{"formula": "Ti2CuHg", "sg": "#123", "xc": "HSE", "atomic volume [Å^3/atom]": 16.2}